Calculated properties

1. ligand redistribution Ta(CH3O)5(g) + Al(CH3)3(g) → Ta(CH3O)4(CH3)(g) + Al(CH3O)(CH3)2(g): collision-limit rate theory on PBE0-D3(BJ)//ωB97X-D3(BJ) (remark: not checked against measurements; no saddle was found, and the real rate may be far lower; the pair may be trapped as a complex) upper-bound log₁₀[k_∞(100 °C)/(cm³ molec⁻¹ s⁻¹)] -9.7, upper-bound log₁₀[k_∞(200 °C)/(cm³ molec⁻¹ s⁻¹)] -9.6, upper-bound log₁₀[k_∞(300 °C)/(cm³ molec⁻¹ s⁻¹)] -9.6, upper-bound log₁₀[k_∞(400 °C)/(cm³ molec⁻¹ s⁻¹)] -9.5
2. amorphous Ga-Zn oxide (Ga:Zn = 2:1), Ga atom (bonded to 4 O; 3.60 Å from the defect) at interstitial H (charge +1; as a hydroxyl; nearest metals Ga at 2.3 Å, Zn at 2.6 Å, Zn at 2.6 Å, Ga at 3.1 Å and Zn at 3.1 Å): HSE06 on r²SCAN geometries (remark: such values missed their lab check; a learned potential made the glass) ⁷¹Ga QCC (C_Q) 22.5 MHz
3. bare ruthenium (0001) substrate, band of the torsion of CH3 bonded to N (the lower in wavenumber of 2 such; 4 modes per cell) at the reacting site after the step Hf(NMe2)4 → Hf(NMe2)3* + NMe2*, lateral cell size 1.0 nm²: r²SCAN+rVV10 (remark: not checked against measurements; the product may have lower forms) surface-normal component of the infrared intensity per cell 0.4 km/mol
4. AlH2Cl on Al-terminated Ni2Al3(10-11): detailed balance with unit sticking on optB88-vdW//rev-vdW-DF2 (remark: the same calculation in rev-vdW-DF2 missed its lab check on binding energies) log10 k_des (s⁻¹) at 200 °C -7.5, log10 k_des (s⁻¹) at 300 °C -3.3, log10 k_des (s⁻¹) at 400 °C -0.4